Calculated properties

[LAK on r2SCAN geometries] non-crystalline InGaZnO4, O atom (bonded to 2 In, 1 Ga and 1 Zn; 3.43 Å from the defect) at an O vacancy with one H 4.0 Å away (charge -1; as H on metal; the missing O was bonded to 1 In, 1 Ga and 1 Zn; the metals nearest to the vacant site are Ga at 1.4 Å, In at 1.7 Å, Zn at 2.2 Å, Zn at 3.3 Å and In at 3.5 Å) (remark: such values missed their lab check; a learned potential made the glass; metals trap two of the electrons, and in HSE06 such forms are almost never as stable as charge +1): oxygen-17 quadrupolar coupling C_Q = 3.51 MHz
[r2SCAN+rVV10] Si(100)-(2×1), with one H on each dimer atom, gain peak (mostly the antisymmetric C-H stretch of CH3 bonded to C; the lower in wavenumber of 2 such) in the infrared difference spectrum (after less before, reacting groups only, field normal to the surface, 20 cm-1 line width) of the step Si-H* + Ir(acac)3 → Si-Ir(acac)2* + Hacac, 1.2 nm² cell (remark: not checked against measurements; the product may have lower forms): gain in integrated IR intensity per cell, taken as that of one line of matching height = 8.3 km/mol
[CCSD(T)//ωB97X-D3(BJ)] gas-phase dissociative ionization e⁻ + BCl(NMe2)2 → BCl(NMe2)⁺ + NMe2 + 2 e⁻ (remark: not checked against measurements): thermodynamic threshold energy at 0 K = 11.22 eV
[r2SCAN+rVV10//rev-vdW-DF2] reaction Rh(acac)(cod)* → Rh(acac)* + cod* on Rh(211) precovered with 1.1 acac per nm², 1.78 nm² cell, acac: acetylacetonate, cod: 1,5-cyclooctadiene (remark: the same calculation in rev-vdW-DF2 missed its lab check on clean surfaces' barriers; the barrier may be far too high, as the path may not begin at the reactant's lowest pose; close to its periodic image, so may depend on the cell's size; DFT didn't follow the whole path; the slab's lower magnetic state isn't used): reaction barrier measured from the adsorbed reactant = 1.25 eV, E_a,app (from the gas-phase reactant) = -2.95 eV
[RPBE//rev-vdW-DF2] reaction H2O* + O* → 2 OH* on Si-terminated Mo3Si(110) precovered with 11.8 O per nm², 1.35 nm² cell (remark: not checked against measurements; the surface itself rearranges; an adsorbed state may be short-lived; the layer has a lower arrangement that the search missed): ΔE_rxn (species adsorbed separately) = -1.31 eV
[optB88-vdW on rev-vdW-DF2 geometries] clean Ni(111), ordered monolayer of the phosphonic acid C6H7O3P (R-PO(OH)2 → RPO3H* + ½ H2, R = phenyl) (remark: this kind of calculation missed its lab check): packing density with the lowest energy per molecule among 3.21, 3.85 and 4.81 = 3.85 molecules/nm²
[r2SCAN ΔSCF on r2SCAN+rVV10 geometries] clean Pt(111), surface Pt atom (bonded to H and 9 Pt, and to Si of the adsorbate; 0.2 Å above the adsorbate-free surface's top heavy atom) beside reacted SiH(NMe2)3 (split into C6H18N3Si (on Pt) and H (on Pt)), coverage 0.94 per nm² (remark: its lab check passed, but had no case like this; other products may be lower): Pt 4f7/2 binding energy (referenced to the Fermi level, calibrated to one measured line) = 71.78 eV, ΔBE(Pt 4f7/2) vs. the substrate peak = 0.72 eV, Pt 4f7/2 BE shift from the substrate line (initial-state part only) = 0.14 eV, final-state contribution to the Pt 4f7/2 core-level shift relative to the substrate peak = 0.58 eV
[r2SCAN meta-GGA] hexagonal La2O3 (space group P-3m1), N on O's site next to a vacancy of La, charge +4, at a 4-fold site of O, C1 symmetry, local vibrational mode: the 5th highest of 6, mostly of atoms other than the defect's N (remark: its lab check passed, but had no case like this): ω_harm = 728 1/cm, ν̃_harm (¹⁴N → ¹⁵N at the defect's N) = 726 1/cm
[r2SCAN with HSE06 band edges] ordered Mg0.125Zn0.875Se (space group F-43m, cubic), Bi_Se center, an ordered alloy, on the 16e site with 4 Zn neighbours at a mean 2.47 Å (remark: such peaks were too low in GaN; this method missed its lab check on levels): photoluminescence peak energy for radiative recombination of a valence-band hole with the defect in charge state -1 = 1.02 eV
[PBEsol at r2SCAN's lattice] cubic O3Sc2 (space group Ia-3, cubic), Al_Sc–V_O pair, charge +2, C1 symmetry (remark: the structure may be metastable in r2SCAN): interatomic distance d_Al–O from the defect Al, averaged over 3 adjacent O atoms = 1.884 angstrom
[r2SCAN meta-GGA] amorphous In-Ga-Zn-O (In:Ga:Zn = 10:1:1), In atom (neighbours O at 2.05, 2.05, 2.23, 2.28, 2.38 and 2.40 Å; nearest metal Ga at 3.10 Å), defect-free, quenched sample 7 (remark: not checked against measurements; a learned potential made the glass): initial-state chemical shift of the In 1s binding energy from its mean in the defect-free film = 0.21 eV
[r2SCAN+rVV10] shorted FeCAP made of (111)-oriented Pca21 HfO2 and Ru(0001) electrodes, 6 cation planes thick, hcp Ru strained to fit the film, abrupt single-domain model, polarization counted from cubic fluorite, with 1 O added for each outermost cation at its top interface (remark: not checked against measurements): average electron barrier of the two contacts, poled up minus poled down = -0.07 eV, areal energy difference ΔE/A (polarised up minus polarised down) = -0.62 J/m^2, top-electrode voltage at which both polarization states are equally stable (to first order) = 0.97 V
[PBEsol at r2SCAN's lattice] AsGa, N_As–Te_As pair, charge +1, Cs symmetry: mean bond length d_N–Ga from the defect N to its 4 nearest Ga atoms (64-atom host supercell, 1×1×1 k-mesh) = 2.065 angstrom
[rev-vdW-DF2 on r2SCAN+rVV10 geometries] Si40O40N18C10H14 model of amorphous SiOCN with 11 at.% hydrogen, reaction Si-N + CH3OH → Si-OCH3 + H-N of one molecule with one Si-N bond, at one 1.74 Å bond picked for a low transition state, with the attacked Si bonded to 1 O and 3 N, and the leaving N to 3 Si at angles of 110° and 115° to the bond (remark: not checked against measurements; the glass is a bond-switching model): pre-reactive complex energy relative to the separated reactants (free molecule and empty glass) = -0.75 eV
[DD-r2SCAN] 4H-CSi, vanadium at the Si position paired with a Si vacancy, on the hexagonal site of Si and the quasi-cubic site of Si, net spin 0 μB at charge +1 and 1 μB at charge 0, in a metastable form at charge +1 (remark: the same atoms are lower as another defect; the spin is unsure; may be a broken-symmetry spin state; such values missed their lab check): FWHM at 0 K of the luminescence from electron capture by a centre of charge +1 = 0.39 eV
[HSE06-D3(BJ)//r2SCAN+rVV10 with a CCSD(T) cluster correction] (101) surface of α-cristobalite SiO2 with 4.9 Q³ silanols per nm², reaction O-H* + SiCl4 + MeNH2 → O-SiCl3* + MeNH2·HCl (first ligand exchange), 1.63 nm² cell (remark: r2SCAN+rVV10 missed its lab check on barriers): forward barrier from the adsorbed state = 0.59 eV, ΔE_TS (vs. separated reactants) = -0.79 eV, reverse barrier height measured from the adsorbed product state = 1.76 eV, largest energy rise from any state to any later state along the reaction coordinate, including product desorption = 1.63 eV
[HISS] near-interfacial germanium vacancy in a SiO2/Si0.75Ge0.25 heterostructure ((110) orientation, Si0.75Ge0.25 strained to match Si), 6.8 Å into the Si0.75Ge0.25 from interface 1, at a site bonded to 1 Ge + 3 Si, Fermi level at the VBM of Si0.75Ge0.25, against Ge (remark: one site in one model; a nearby site is lower; a lower state of another sort isn't counted; not converged with the cell's size; not checked against measurements): defect formation energy in charge state +1 = 4.33 eV
[r2SCAN meta-GGA] O4SiZr (space group I41/amd, tetragonal), V_O–H_i pair, charge -3 (remark: such values missed their lab check): initial-state chemical shift of the oxygen 1s binding energy, referenced to the perfect lattice, for the atom with the higher value of 2 distinct kinds lying 2.9 Å from the centre of the defect = -0.72 eV, defect-induced change in the 1s binding energy of one oxygen atom 3.1 Å from the center of the defect (initial-state model, relative to the perfect crystal) = -1.21 eV, initial-state O 1s ΔBE referenced to the defect-free host (1 atom, distance to defect center 3.3 Å, algebraic minimum over 2 nonequivalent sites at that distance) = -0.98 eV, initial-state chemical shift of the oxygen 1s binding energy, referenced to the perfect lattice, for the atom with the higher value of 2 distinct kinds lying 3.3 Å from the centre of the defect = -0.87 eV, defect-induced change in the 1s binding energy of one oxygen atom 3.4 Å from the center of the defect (initial-state model, relative to the perfect crystal) = -1.05 eV, initial-state O 1s ΔBE referenced to the defect-free host (1 atom, distance to defect center 4.3 Å, algebraic minimum over 2 nonequivalent sites at that distance) = -1.59 eV
[r2SCAN meta-GGA] N vacancy near the interface of Si3N4 deposited on the polar faces of Al0.25Ga0.75N, 5.0 Å into the amorphous Si3N4 from interface 1, the metal face, (0001), of Al0.25Ga0.75N against Si3N4, at a site bonded to 3 Si, Fermi level at the VBM of Al0.25Ga0.75N, against N2 molecules (remark: one site in one model; includes a wider rearrangement of the stack; the carrier is trapped on other atoms nearby; not checked against measurements): defect formation energy in charge state +2 = -2.76 eV
[r2SCAN meta-GGA] amorphous In-Ga-Zn-O (In:Ga:Zn = 1:4:1), O atom (of a hydroxyl; neighbours Zn at 1.92 Å (which has 3 O), Zn at 2.06 Å (4 O), Ga at 2.22 Å (6 O); H at 0.968 Å; 0.97 Å from the defect) at an O vacancy holding two H (charge +2; as one H on metal and a hydroxyl; the missing O was bonded to 1 In, 1 Ga and 2 Zn; nearest metals Zn at 1.9 Å, Zn at 2.0 Å, Ga at 2.2 Å, In at 2.4 Å and Ga at 3.5 Å) (remark: not checked against measurements; a learned potential made the glass; the structure isn't a minimum in HSE06; without the cell's charged background, about 0.2 eV higher per unit of positive charge; with the core hole its sign may differ): initial-state chemical shift of the O 1s binding energy from its mean in the defect-free film = 0.90 eV, initial-state chemical shift of the O 1s XPS binding energy from the same atom's defect-free value = 1.14 eV
[r2SCAN meta-GGA] amorphous In-Zn mixed oxide with a molar In-to-Zn ratio of 5:1, O atom (bonded to 4 In; 3.56 Å from the defect) at an O vacancy holding one H (charge +1; as H on metal; the missing O was bonded to 3 In and 1 Zn; nearest metals In at 1.8 Å, In at 2.0 Å, Zn at 2.2 Å, In at 2.4 Å and In at 3.4 Å) (remark: such values missed their lab check; a learned potential made the glass; includes a lasting rearrangement of the glass): oxygen-17 quadrupolar coupling C_Q = -1.19 MHz, asymmetry η_Q of the quadrupole coupling tensor = 0.25
[r2SCAN-D4//ωB97X-D3(BJ)] gas-phase dissociative ionization e⁻ + Pd(MeCp)(allyl) → Pd(MeCp) + allyl⁺ + 2 e⁻ (remark: not checked against measurements): thermodynamic threshold energy at 0 K = 11.42 eV
[harmonic transition-state theory on r2SCAN+rVV10//rev-vdW-DF2] reaction HfCp(NH)Cl2* → HfCp(NH)Cl* + Cl* on Hf/N-terminated HfN(100) (remark: the same calculation in rev-vdW-DF2 missed its lab check on barriers): 200 °C forward rate constant, log10(k/s⁻¹) = 11.4, 300 °C forward rate constant, log10(k/s⁻¹) = 11.6, 400 °C forward rate constant, log10(k/s⁻¹) = 11.7, log10 of the reverse rate constant in s⁻¹ at 300 °C, per site at unit coverages = 8.8
[r2SCAN + harmonic transition-state theory] AlCTa2 (space group P63/mmc, hexagonal), diffusion of interstitial F, in the fastest direction, within the (001) plane, under 1 bar each of HF and H2, as if the solution stayed dilute and no compound formed (remark: not checked against measurements; one saddle of the network is mostly a move of host atoms, with an assumed prefactor): log10 permeability in atoms/(m·s) at 100 °C = -8.6, log10 permeability in atoms/(m·s) at 400 °C = 3.1, log10 permeability in atoms/(m·s) at 800 °C = 8.7